Computed values

BGaP2 (space group P-4m2) | PET-OMAD-S (machine-learned potential) | elastic constant C44: 86.61 GPa | Poisson's ratio (Hill average): 0.245 | Vickers hardness (empirical estimate): 10.63 GPa | longitudinal speed of sound in a polycrystal: 7.372 km/s | transverse speed of sound in a polycrystal: 4.283 km/s | elastic Debye temperature: 568.6 K
TiRuAgAl (space group I-4m2) | PET-OMat-S (machine-learned potential) | elastic constant C44: 58.55 GPa | Poisson's ratio (Hill average): 0.412